Computed values

| formula | space group | system | method | remark | result |
|---|---|---|---|---|---|
| Si: the Si(001) surface with 2 O and 4 H added, and 2 Si removed, structure 79c3a1 | - | - | PBEsol | - | net change in energy since the start -0.10 eV |
| yttrium copper selenide (YCuSe2) | C2/m | - | r²SCAN | - | net magnetic moment μ 0.00 μ_B/atom |
| barium iridium boride (BaIr3B2) | P6/mmm | (10-11) surface plane | RPBE | - | Ead of H using RPBE -0.65 eV |
| BaYCuTe3 | Cmcm | - | r2SCAN+rVV10 | - | ρ_calc 6.03 g/cm^3; cohesive energy of the solid 4.52 eV per atom |
| MoSe2 doped to 10^20.6 cm⁻³ with niobium and grown at 900 °C with the anion chemical potential a fraction 0.8 of the way from the anion-poor to the anion-rich limit | - | - | r2SCAN | in holes, at the solubility limit | base-10 logarithm of the doping limit per cm³ 20.85 |
| ε-copper(I) antimonide | Pmmn | - | r²SCAN | - | ρ_calc 8.84 g/cm^3; energy above the convex hull of competing phases 102 meV atom⁻¹; cohesive energy of the solid 3.45 eV per atom; density of states at the Fermi level 0.28 per eV per atom |
| lithium bismuth zirconium fluoride (LiBiZrF8) | I-4 | - | PBE0 | - | calculated Eg 8.11 eV |
| barium palladium oxide (Ba3PdO) | R-3c | (10-17) surface plane | r2SCAN+rVV10 | perhaps lowered by a distortion | surface formation energy 0.57 J m-2 |